SiF₄/In₀.₅Ga₀.₅As(110), clean surface, non-dissociative adsorption, θ = 0.69 nm⁻² / r2SCAN+rVV10 (remark: the alloy is an ordered stand-in) / d_min(F_ads···In_surf), nonbonded: 2.81 Å / largest adsorption-induced change in Si-F bond length: 0.015 Å